1. AlN, Li-S pair (Li$_\text{Al}$–S$_\text{N}$), 0 charge state, S = 1/2, symmetry close to Cs: r2SCAN on HSE06 geometries sum of Al atomic spin populations 0.00 electrons, sum of Li atomic spin populations 0.03 electrons, sum of N atomic spin populations 0.93 electrons, sum of S atomic spin populations 0.04 electrons
2. alpha-Al2O3 (R-3c), Hf on Al's site next to Si on Al's site, charge -1, spin 1/2, about C3 symmetry: DD-PBE0 on HSE06 geometries (remark: this charge is never the stable one) sum of Al atomic spin populations 0.04 electrons, sum of Hf atomic spin populations 0.04 electrons, sum of O atomic spin populations 0.43 electrons, sum of Si atomic spin populations 0.49 electrons